C17H11MnN5S2 (C2/c) was studied in r²SCAN+rVV10, where its local magnetic moment on Mn equals 3.90 Bohr magnetons.